## (1 1 0) Ca₃MgIn₄ surface (No. 123), 5.3 Å film
HSE results
remark: doubtful: it includes the strain energy of another functional's geometry
E_surf: 0.57 J/m^2

## NbNiSn (No. 216)
r2SCAN+rVV10 results
formation energy from the elements: -0.21 eV per atom

## FeAs4 (C2/m), (110) surface, 10.5 Å film
PBEsol+DMFT results
computed E_gap: 0.00 eV

## (0 0 1) AuZn surface (No. 198), 5.0 Å film
PET-OMat-S (machine-learned potential) results
E_surf: 0.56 J/m^2

## CaZnTeO5 (C2/c), (110) surface, 10.1 Å film
HSE results
computed Eg (direct): 3.970 eV

## Ta₃Nb₄C₇ (No. 166), phosphorus substitutional on carbon (P_C) (site 2 of 4), 14.3% P
r2SCAN+SOC results
DOS near EF (about ±0.4 eV): 0.353 states/eV per atom

## (11-20) Rb₂LiIrH₆ surface (No. 164), 11.8 Å film
HSEsol+SOC results
IP: 4.60 eV

## Cd₂ZnWO₆ (No. 14), mercury substitutional on zinc (Hg_Zn), 1 in 4
DD-r2SCANH results
computed largest gap near EF: 3.604 eV
computed electronic gap between occupied and empty levels: 3.604 eV

## (11-20) YCuP surface (No. 187), 11.7 Å film
r²SCAN results
work function: 3.86 eV

## NbAu₂ (No. 191)
rev-vdW-DF2 results
DOS near EF (about ±0.2 eV): 0.315 states/eV per atom
mean Fermi velocity ⟨vF⟩: 6.147 10⁵ m/s

## (0001) PdAu₁₂In₆ surface (No. 148), 8.0 Å film
PET-OMAD-S (machine-learned potential) results
E_surf: 0.61 J/m^2

## (0 1 0) Rb₂CuVS₄ surface (No. 70), 6.6 Å film
HSE12s results
computed Eg (direct): 2.647 eV

## beta-CaB₄O₇, cadmium substitutional on boron (Cd_B) (site 2 of 2), 1 in 16
r2SCAN+D3(BJ) results
M_tot per cell: 1 Bohr magnetons
highest spin magnetic moment among all atomic sites: 0.503 Bohr magnetons

## NaAgO (Cmme), Mg substituting for Ag, 1 in 8
HSE results
computed largest gap near EF: 1.689 eV
computed electronic gap between occupied and empty levels: 0.000 eV

## (1 1 0) PbO₂ surface (No. 87), 15.9 Å film
rev-vdW-DF2 results
electron affinity: 7.31 eV

## Pd₉AuSn₂ (No. 123), neutral palladium vacancy (V_Pd) (site 1 of 4), 24-atom cell, from the pure elements
MS1 results
remark: doubtful: it includes the strain energy of another functional's geometry
formation energy: 1.29 eV

## C15 PuIr₂, tungsten substitutional on plutonium (W_Pu), 1 in 8
GGA-PBEsol results
substitution energy: 3.57 eV

## CoAgAl₂ (No. 119), copper substitutional on cobalt (Cu_Co), 1 in 9
GGA-PBEsol results
substitution energy: 0.19 eV

## Ni2AuSn (I4/mmm), (101) surface, 4.4 Å film
HSE results
computed E_gap: 0.00 eV

## (10-11) hexagonal close-packed Al surface, 10.9 Å film
r²SCAN results
E_surf: 0.98 J/m^2
experiment: Al (Fm-3m): mean surface energy 1.14 J/m² (in ultra high vacuum or helium)

## ordered Sn₀.₄Si₀.₆ (No. 119), neutral tin on the silicon site (Sn_Si) (site 1 of 3), 30-atom cell, Si-rich
PET-OMat-S (machine-learned potential) results
formation energy: -0.34 eV

## cubic perovskite BaMoO₃, tellurium substitutional on molybdenum (Te_Mo), 25% Te
OFR2 results
remark: doubtful: the cell's symmetry or starting geometry may have kept it from a lower structure
DOS near EF (about ±0.4 eV): 0.357 states/eV per atom

## (0001) TaCo₃ surface (No. 194), 10.3 Å film
HSE results
remark: doubtful
work function: 4.83 eV

## Cs2IrFCl5 (I4mm), (100) surface, 3.6 Å film
GGA-PBEsol results
E_surf: 0.14 J/m^2

## 3R-NbSe2 (R3m), Bi substituting for Se (site 1 of 2), 1 in 32
r2SCAN+SOC results
remark: doubtful: it includes the strain energy of another functional's geometry
substitution energy: 1.65 eV

## (11-20) Y₄ZnC₂Bi surface (No. 187), 5.4 Å film
GGA-PBEsol results
E_surf: 1.30 J/m^2

## AgGaAl₅ (No. 123), neutral aluminum self-interstitial (Alᵢ), 28-atom cell
r²SCAN results
maximum displacement of a host atom from its unrelaxed position: 2.639 angstrom

## TiMnRuAl (F-43m), Co substituting for Mn, 1 in 8
PBEsol+DMFT results
largest screened d-shell local moment in the paramagnetic phase: 2.582 Bohr magnetons
maximum instantaneous local moment of a d shell: 2.974 Bohr magnetons

## ordered Sr₀.₅Ca₂.₅Sn₅ (No. 38)
SevenNet-0 (machine-learned potential) results
V/N: 29.2 A^3/atom

## (11-20) Mo₂CoNi₂Si₄ surface (No. 164), 5.6 Å film
GGA-PBEsol results
E_surf: 2.08 J/m^2

## AgAlTe2 (I-42d)
r2SCAN50 results
computed largest gap near EF: 4.748 eV
computed electronic gap between occupied and empty levels: 4.748 eV
experiment: band gap 2.27 eV (chalcopyrite, 300 K)

## Ba₃Ti₂PbO₉ (No. 164), neutral barium vacancy (V_Ba) (site 2 of 2), 30-atom cell
SOGGA results
remark: doubtful: the moment doesn't fit the electron count, so bands are partly filled on this k-mesh
M_tot per cell: 1.472 Bohr magnetons
highest spin magnetic moment among all atomic sites: 0.133 Bohr magnetons